First-principles data

compound & space group & case & theory & result \\
\hline
MnSb2VO6 & C2/c & - & PBE+U & V/N 13.7 Å³/atom \\
CdZnO2 & P3m1 & +4.5% shear strain between [0001] and [1-100] & PBE0 & calculated minimum direct band gap 1.948 eV \\
monoclinic TaNbAsP & Pc, monoclinic & - & GGA-PBE & unit-cell edge length a 4.824 Å; lattice parameter b 4.816 Å; lattice constant c 6.264 Å; mass density 9.386 g/cm^3; mean nearest-neighbor separation 2.565 Å; lattice angle β of the conventional cell 112.6 deg \\
Cd4SSeTe2 & Pmm2, no. 25 & - & rVV10 & formation energy from the elements -0.37 eV per atom \\
hexagonal B$_{2}$NAs & P$\bar{6}$m2, hexagonal & - & rev-vdW-DF2 & V/N 13.4 Å³/atom \\
rhombohedral K$_{5}$CuSb$_{2}$ & R$\bar{3}$m, rhombohedral & (0001) biaxial strain, ε = -1.2% & DFT-LDA & energy relative to the unstrained structure 1.559 meV per atom; average in-plane stress (σ$_{xx}$ + σ$_{yy}$)/2 (tensile > 0) -0.667 GPa \\
tetragonal HfTiN$_{2}$ & P4/mmm, tetragonal & (001) biaxial strain, ε = +1% & PW91 & mean density of states in a window of roughly ±0.2 eV centred on E$_{F}$ 0.412 states/eV per atom; avg. Fermi velocity v$_{F}$ 7.316 10⁵ m/s \\
tetragonal Sc$_{4}$InN$_{5}$ & I4/mmm, tetragonal & uniaxially strained by +3% along [110] & PET-OMat-S+D3(BJ) (machine-learned potential) & V/N 11.7 Å³/atom \\